Computed values

Q: What does PBEsol give for polar orthorhombic ZrO2 (space group 29) with cation-site Cr at 12.5% and compensating O vacancies on 3.12% of the O sublattice (stress-free boundary conditions, one quasirandom Zr28Cr4O62 simulation cell, whole-cell polarization switching that swaps polar and spacer layers) (remark: the same calculation in r2SCAN+rVV10 missed its lab check; real films switch at far lower fields)?
A: The intrinsic switching field from the maximum slope of the energy path, forward is 13.5 MV/cm and the homogeneous-switching coercive field from the path's steepest slope, backward is 9.0 MV/cm.

Task: estimate the ωB97M-V//ωB97X-D3(BJ) result for gaseous Si(OH)4 (name: tetrahydroxysilane) (remark: not checked against measurements; unsure, as CCSD(T) disagrees).
Answer: vertical IP 11.82 eV

Q: What does r²SCAN+rVV10 give for Re substituting for Mo in free-standing monolayer 2H-MoSe2 (remark: a lower bound, as the guest's own compounds aren't counted; not checked against measurements)?
A: The E^f[D^0] at the Mo-rich limit, with hcp Re as the Re reservoir is 1.87 eV and the E^f[D^0] at the Se-rich limit, with hcp Re as the Re reservoir is -0.17 eV.

Q: What does one-shot HSE06 on r²SCAN+rVV10 orbitals and geometries give for the 5-cation-layer α-Al2O3(01-12) slab (corundum, R-3c) in vacuum (pristine surface, indexed using lattice parameters 4.8, 4.8 and 13.0 Å) (remark: not checked against measurements; the k-mesh can miss a band edge)?
A: The E_vac − E_CBM(bulk) at the surface with the higher vacuum level is 1.77 eV and the electron affinity χ of the lower-E_vac face, referenced to the bulk conduction band minimum is -0.09 eV.

Task: estimate the B2GP-PLYP-D3(BJ)//ωB97X-D3(BJ) result for the gas-phase dissociative electron attachment e⁻ + GeH → Ge⁻ + H (remark: not checked against measurements).
Answer: thermodynamic energy threshold E_thr at 0 K 1.58 eV

Q: What does LAK with a full core hole on r²SCAN geometries give for an O atom (neighbours Zn at 2.00 Å (which has 4 O), In at 2.17 Å (5 O), In at 2.27 Å (5 O), In at 2.28 Å (5 O); 2.82 Å from the defect) at an O vacancy (charge +2; the missing O was bonded to 1 In, 1 Ga and 2 Zn; nearest metals Zn at 1.8 Å, In at 2.3 Å, Zn at 2.5 Å, Zn at 3.0 Å and Ga at 3.1 Å) in amorphous In-Ga-Zn oxide (In:Ga:Zn = 1:1:2) (remark: such values missed their lab check; a learned potential made the glass; includes a lasting rearrangement of the glass)?
A: The defect-induced shift of the same atom's O K-edge onset is -0.08 eV and the O K-edge NEXAFS centroid shift referenced to the same atom without the defect is -0.02 eV.

Q: What does rev-vdW-DF2 give for one germanium atom incorporated on the tungsten sublattice of tetragonal WSi2 at 5.1 Å below the silicon-terminated (112) face?
A: The vertical position of Ge above the clean surface's outermost atoms is -4.91 Å, the off-center displacement of Ge is 0.23 Å, the d_min(Ge–Si) is 2.62 Å, the d_min(Ge–W) is 3.04 Å, the net Bader charge of Ge is -0.02 e and the maximum relaxation distance of any host atom is 0.25 Å.

Task: estimate the LDA result for wz-AlN with a cation-site Sc concentration of 25% (film orientation (0001), -3% biaxial strain, single quasi-random Al36Sc12N48 supercell, mono-domain) (remark: not checked against measurements).
Answer: C11 358 GPa, C12 180 GPa, C13 143 GPa, C33 317 GPa and C44 81 GPa

Task: estimate the LAK on r²SCAN geometries result for a Zn atom (neighbours O at 1.91, 1.97 and 2.03 Å; H at 1.67 Å; nearest metal Ga at 3.08 Å; 1.58 Å from the defect) at an O vacancy holding one H (charge -1; as H on metal; the missing O was bonded to 2 In, 1 Ga and 1 Zn; nearest metals Zn at 1.6 Å, Ga at 2.2 Å, In at 2.4 Å, Ga at 3.1 Å and In at 3.3 Å) in InGaZnO4 (amorphous) (remark: such values missed their lab check; a learned potential made the glass; metals trap two of the electrons, and in HSE06 such forms are almost never as stable as charge +1).
Answer: electric quadrupole interaction constant C_Q(⁶⁷Zn) 13.3 MHz and electric field gradient asymmetry parameter 0.57

Task: estimate the RPBE//rev-vdW-DF2 result for MoF6* + Si* → MoF5* + SiF* over Mo(110) at an Si precoverage of 10.7 per nm² (simulation cell of 1.12 nm² in the surface plane) (remark: the surface itself rearranges; an adsorbed state may be short-lived; only an estimate, as no saddle converged; further bonds break past the saddle).
Answer: energy barrier measured from the isolated adsorbed reactants 0.51 eV

Q: What does PBE0-D3(BJ) on r²SCAN+rVV10 geometries give for one H2 molecule in fluorinated silica glass (SiOF) at 7 at.% F (simulated as Si36F8O68) (guest in the most stable position of one cell, its centre 2.77 Å from the nearest atom of the empty glass, nearest guest–host pair H–F at 2.61 Å) (remark: not checked against measurements; the glass is a bond-switching model)?
A: The E(host + dissolved gas) − E(host) − E(free gas) is -0.13 eV.

Q: What does r²SCAN molecular dynamics give for one impact of a neutral 6.8 eV Xe atom on uncovered Pt(111) substrate (approach at 45° from perpendicular, extrapolated incoming path passing two first-layer Pt atoms at 1.53 and 1.54 Å, target temperature 0 K, depth increasing inward from the highest host atom) (remark: one trajectory, not a mean)?
A: The instantaneous depth of the bombarding particle 1.3 fs into the trajectory is -4.38 Å, the instantaneous depth of the bombarding particle 24 fs into the trajectory is -3.87 Å, the instantaneous depth of the bombarding particle 44.4 fs into the trajectory is -3.40 Å, the instantaneous depth of the bombarding particle 64.9 fs into the trajectory is -2.94 Å, the instantaneous depth of the bombarding particle 85.6 fs into the trajectory is -2.49 Å and the instantaneous depth of the bombarding particle 107.6 fs into the trajectory is -2.08 Å.